Density, by material and method

### K2Ni(CN)4 (P21/c)
| source | value | notes |
|---|---|---|
| DFT-r2SCAN | 1.87 g/cm³ | calculated |
| r2SCANh | 1.87 g/cm³ | calculated |
| lab | 1.875 g/cm³ | - |

### cubic InAs (F-43m)
| source | value | notes |
|---|---|---|
| DFT-HSE06 | 5.53 g/cm³ | calculated |
| DFT-PBE | 5.317 g/cm³ | calculated |
| DFT-PBEsol | 5.577 g/cm³ | calculated |
| DFT (LDA) | 5.755 g/cm³ | calculated |
| DFT-r2SCAN | 5.53 g/cm³ | calculated |
| lab | 5.5 g/cm³ | solid at its melting point |

### Ni21Sn2P6 (Fm-3m)
| source | value | notes |
|---|---|---|
| DFT-r2SCAN | 8.25 g/cm³ | calculated |
| lab | 7.996 g/cm³ | C6Cr23 type, single crystal, X-ray density |

### Ta2Se3 (P21/m)
| source | value | notes |
|---|---|---|
| DFT-r2SCAN | 9.778 g/cm³ | calculated |
| r2SCAN+rVV10 | 9.98 g/cm³ | calculated |
| DFT-PBEsol | 10.26 g/cm³ | calculated |
| lab | 10.04 g/cm³ | Mo2S3 type, X-ray density, X-ray diffraction |

### C15 CaAl2 (Fd-3m)
| source | value | notes |
|---|---|---|
| DFT-PBE | 2.43 g/cm³ | calculated |
| DFT-r2SCAN | 2.46 g/cm³ | calculated |
| DFT-PBEsol | 2.49 g/cm³ | calculated |
| lab | 2.405 g/cm³ | X-ray density |

### NH4MgPO4·6H2O (Pmn21)
| source | value | notes |
|---|---|---|
| r2SCAN+rVV10 | 1.75 g/cm³ | calculated |
| lab | 1.71 g/cm³ | struvite, 298 K |
| lab | 1.706 g/cm³ | struvite, calculated X-ray density |

### Ca3Be2(HPO4)2(PO4)2·4H2O (P-1)
| source | value | notes |
|---|---|---|
| DFT-r2SCAN | 2.58 g/cm³ | calculated |
| lab | 2.54 g/cm³ | parafransoletite, specific gravity |

### TaI5 (Pnma)
| source | value | notes |
|---|---|---|
| rev-vdW-DF2 | 5.89 g/cm³ | calculated |
| lab | 5.8 g/cm³ | orthorhombic |

### barite-type RbClO4
| source | value | notes |
|---|---|---|
| DFT-HSE06 | 2.9 g/cm³ | calculated |
| DFT-r2SCAN | 3.07 g/cm³ | calculated |
| r2SCAN+rVV10 | 3.2 g/cm³ | calculated |
| lab | 3.04 g/cm³ | 298 K |

### KNaMnSi4O10 (P-1)
| source | value | notes |
|---|---|---|
| r2SCAN+U | 2.73 g/cm³ | calculated |
| lab | 2.73 g/cm³ | manaksite, measured specific gravity |
| lab | 2.71 g/cm³ | manaksite, calculated from X-ray cell |

### anilite (Cu7S4)
| source | value | notes |
|---|---|---|
| DFT-HSE06 | 5.54 g/cm³ | calculated |
| r2SCAN+rVV10 | 5.78 g/cm³ | calculated |
| DFT-r2SCAN | 5.7 g/cm³ | calculated |
| lab | 5.68 g/cm³ | anilite, calculated from X-ray cell |

### β-NpBr3
| source | value | notes |
|---|---|---|
| r2SCAN+rVV10 | 6.64 g/cm³ | calculated |
| lab | 6.62 g/cm³ | β, PuBr3 type |

### Ba2Cr4GeSe10 (P-1)
| source | value | notes |
|---|---|---|
| r2SCAN+rVV10 | 5.43 g/cm³ | calculated |
| lab | 5.456 g/cm³ | triclinic, X-ray density |

### wurtz-stannite Cu2CdSiS4
| source | value | notes |
|---|---|---|
| DFT-PBE | 4.19 g/cm³ | calculated |
| DFT-r2SCAN | 4.3 g/cm³ | calculated |
| DFT-HSE06 | 4.22 g/cm³ | calculated |
| HSE06+D3 | 4.41 g/cm³ | calculated |
| r2SCAN+rVV10 | 4.35 g/cm³ | calculated |
| lab | 4.27 g/cm³ | orthorhombic, X-ray density |

### Gd2B5 (P21/c)
| source | value | notes |
|---|---|---|
| DFT-r2SCAN | 6.84 g/cm³ | calculated |
| lab | 6.74 g/cm³ | monoclinic |

### Li2In2SiS6 (Cc)
| source | value | notes |
|---|---|---|
| r2SCAN+rVV10 | 3.21 g/cm³ | calculated |
| DFT-HSE06 | 3.117 g/cm³ | calculated |
| r2SCANh | 3.15 g/cm³ | calculated |
| DFT-r2SCAN | 3.13 g/cm³ | calculated |
| lab | 3.203 g/cm³ | monoclinic, from X-ray cell |